Computed values

Calculations on Ba2SrO2(O2) (space group P4/nmm) with r²SCAN, of the electrons alone, at long wavelengths yield a birefringence of 0.074 and a refractive index of 1.911.

Calculations on orthorhombic perovskite YScO3 with HSE06, of the electrons alone, at long wavelengths yield a birefringence of 0.047 and a refractive index of 2.018.

Calculations on Hf3SnO8 (space group Cmmm) with r²SCAN, of the electrons alone, at long wavelengths yield a birefringence of 0.123 and a refractive index of 2.068.

With HSE06, of the electrons alone, at long wavelengths, we obtain for orthorhombic LaLuO3 a birefringence of 0.051 and a refractive index of 2.016.